Computed values

r2SCAN+rVV10 gives one molybdenum atom on free-standing monolayer 1H-WS2 with a vacancy of one tungsten and all its six sulfur neighbours (at the lowest-energy site) an out-of-plane distance from the center plane of the sheet of 0.11 angstrom, a Bader charge of Mo of 0.47 e, a site-projected moment of Mo (Hirshfeld scheme) of 2.40 μ_B, a spin moment of the whole cell (N↑ − N↓) of 0.0 μ_B and a r_min(Mo–W) of 2.98 angstrom.
r2SCAN+rVV10 predicts that an isolated F atom on unsupported graphene containing an SW(55-77) defect (where the atom lands) has a vertical distance from the central plane of the sheet of 1.94 angstrom, a Bader charge on F of -0.62 e, a local magnetic moment of F (PAW sphere) of 0.00 μ_B, a shortest guest–sheet F–C distance of 1.45 angstrom, a maximum displacement d_max of any atom in the sheet of 0.68 angstrom and a magnetic moment from the integrated net spin density of 0.00 μ_B.
r2SCAN+rVV10 predicts that a single Si atom on a freestanding h-BN monolayer with one B vacancy (transition-state structure for through-plane transport) has a vertical distance from the central plane of the sheet of 0.24 angstrom, a Bader charge on Si of 2.65 e, a local magnetic moment of Si (PAW sphere) of 0.03 μ_B, a shortest guest–sheet Si–N distance of 1.63 angstrom, a maximum displacement d_max of any atom in the sheet of 0.91 angstrom and a distortion energy of the sheet of 0.61 eV.
r2SCAN+rVV10 predicts that one Cs atom on free-standing monolayer 1H-MoSe2 with one Mo vacancy (at the transition state for passing through) has an out-of-plane distance from the center plane of the sheet of 0.00 angstrom, a Bader charge of Cs of 0.61 e, a site-projected moment of Cs (Hirshfeld scheme) of 0.03 μ_B, a spin moment of the whole cell (N↑ − N↓) of 1 μ_B, a r_min(Cs–Se) of 3.00 angstrom and a r_min(Cs–Mo) of 3.53 angstrom.
r2SCAN+rVV10 gives one Mn atom on free-standing pristine monolayer h-BN, at 6% biaxial tension (at the transition state for passing through) an out-of-plane distance from the center plane of the sheet of 0.00 angstrom, a Bader charge of Mn of 0.95 e, a site-projected moment of Mn (Hirshfeld scheme) of 2.98 μ_B, a spin moment of the whole cell (N↑ − N↓) of 3 μ_B, a r_min(Mn–N) of 1.93 angstrom and a r_min(Mn–B) of 1.99 angstrom.
r2SCAN+rVV10 gives a lone N atom on free-standing monolayer h-BN with a four-atom defect hole consisting of one B site and its three neighbouring sites (where the atom lands) (remark: bonds of the sheet break open) a vertical distance from the central plane of the sheet of 0.36 angstrom, a Bader charge on N of -1.60 e, a local magnetic moment of N (PAW sphere) of 0.64 μ_B, a shortest guest–sheet N–B distance of 1.41 angstrom, a maximum displacement d_max of any atom in the sheet of 0.32 angstrom and a magnetic moment from the integrated net spin density of 1 μ_B.
r2SCAN+rVV10 gives one Cl atom on free-standing graphene with a divacancy whose 4 rim atoms are replaced by N and O in turn (where it lands) a vertical distance from the central plane of the sheet of 2.21 angstrom, a Bader charge on Cl of -0.34 e, a local magnetic moment of Cl (PAW sphere) of 0.03 μ_B, a shortest guest–sheet Cl–C distance of 1.96 angstrom, a maximum displacement d_max of any atom in the sheet of 0.42 angstrom and a magnetic moment from the integrated net spin density of 1 μ_B.